1. GeSi5 in P2/c, neutral Si vacancy (site 2 of 3), 48-atom cell: GFN1-xTB (tight binding) theoretical gap between filled and empty levels 0.000 eV
2. Sb2SSeTe, germanium-for-antimony substitution (site 4 of 6) in a sheet, substituted fraction x = 1/18: HSE06 theoretical gap between filled and empty levels 0.000 eV
3. RuFeTe4 in P2/m: optPBE-vdW theoretical gap between filled and empty levels 0.068 eV
4. Ca2AlGeAs in P-1, phosphorus-for-arsenic substitution, substituted fraction x = 1/6: r2SCAN+rVV10 theoretical gap between filled and empty levels 0.164 eV
5. RuAl2 in I4/mmm, platinum-for-aluminum substitution, substituted fraction x = 1/18: PBEsol theoretical gap between filled and empty levels 0.000 eV
6. Bi2CuO4 in P4/ncc, Si substituting for Cu, 1 in 4: HSE06 (remark: not the ground state) theoretical gap between filled and empty levels 1.332 eV, net spin moment of the cell 1 μB, largest spin moment on one atom 0.718 μB
7. W3MoSSe7 in Cm, neutral tungsten monovacancy (next to 6 Se), 24-atom supercell: GFN1-xTB (tight binding) theoretical gap between filled and empty levels 0.000 eV
8. wurtzite BP, tin-for-boron substitution, doped with 4.17% tin: GFN1-xTB (tight binding) theoretical gap between filled and empty levels 0.000 eV
9. ZrPtS3Se in P3m1: vdW-DF3-opt2 theoretical gap between filled and empty levels 0.154 eV
10. ZnIn2Se4, sheet: WC theoretical gap between filled and empty levels 0.000 eV
11. Pb4SSe2Te in P2/m, neutral Se-on-S antisite, 32-atom cell: PBEsol theoretical gap between filled and empty levels 0.000 eV
12. CuGaW2O8 in C2/c, Zn substituting for Ga, 1 in 4: DD-RSH-CAM theoretical gap between filled and empty levels 2.404 eV, net spin moment of the cell 1 μB, largest spin moment on one atom 0.913 μB